{"compound": "In1 N1 Zr3", "space_group": "Pm-3m", "method": "DFT-PBEsol", "bulk modulus B [GPa]": 151}
{"compound": "hexagonal LiO", "space_group": "P63/mmc", "system": "+1.6% biaxial strain in the (10-10) plane, other dimensions held", "method": "DFT (r2SCAN)", "average nearest-neighbor distance ⟨dNN⟩ [Å]": 1.793, "minimum first-shell distance around Li [Å]": 1.959, "largest Li–ligand distance in the first coordination shell [Å]": 2.152}
{"compound": "Ag1 Se2 Y1", "space_group": "P2/m", "system": "same cell size and shape as YAgS2", "method": "DFT (r2SCAN)", "calculated lowest direct bandgap [eV]": 2.002}
{"compound": "Au3 Cu1 Hf2", "space_group": "P4mm", "method": "hybrid DFT (HSE06)", "DOS within ~0.2 eV of EF [states/eV per atom]": 0.330}
{"compound": "P1 Rh1 Ru1", "space_group": "F-43m", "method": "PET-OMAD-S (machine-learned potential)", "modulus of rigidity (Hill average) [GPa]": 64.29, "E_VRH [GPa]": 175.2, "single-crystal elastic constant C11 [GPa]": 445.5, "single-crystal elastic constant C12 [GPa]": 95.26, "single-crystal elastic constant C44 [GPa]": 27.77, "polycrystalline Poisson's ratio ν (Hill average)": 0.362}
{"compound": "K3LuBrCl5", "space_group": "P1", "method": "HISS", "remark": "without LO-TO splitting", "ω_max(Γ) [cm-1]": 267}
{"compound": "Ag1 Al2 Cu1 O4", "space_group": "P-3m1", "system": "superlattice with 2/2 periodicity", "method": "WC", "electron effective mass [m_0]": 1.00}
{"compound": "Ag1 Al1 Cl6 Cs1 Fr1", "space_group": "F-43m", "method": "DFT-PBEsol", "remark": "doubtful", "harmonic mean of the directional hole effective masses [m_0]": 1.087}
{"compound": "ScPd4CuGa2", "space_group": "P4/mmm", "method": "hybrid DFT (HSE06)", "lowest zone-center optical phonon frequency (negative if imaginary) [cm-1]": 46.57}
{"compound": "Au1 Ba2 O4", "space_group": "I4/mmm", "method": "hybrid DFT (HSE06)", "lowest zone-center optical phonon frequency (negative if imaginary) [cm-1]": 83.35}
{"compound": "Ni2Zn2Ge", "space_group": "P-3m1", "method": "MS2", "remark": "doubtful: it includes the strain energy of another functional's geometry", "formation energy per atom [eV/atom]": -0.23}
{"compound": "Fe2 Mn1 Pd1", "space_group": "I4/mmm", "method": "MACE-MPA-0 (machine-learned potential)", "remark": "not the ground state; doubtful: it relaxed to a cell whose proportions differ from the given one's by over 8%", "bulk modulus B [GPa]": 144}